Simulation summary

TASK gives substitutional B on the Si site near the interface of nitrided SiO$_{2}$ on 4H-SiC(11$\bar{2}$0) (1.9 Å into the 4H-SiC from interface 1) (remark: one site in one model; shallow levels aren't counted) a stable charge with the Fermi level at the VBM of 4H-SiC of 0.00 e and a stable charge with the Fermi level at the CBM of 4H-SiC of -1 e.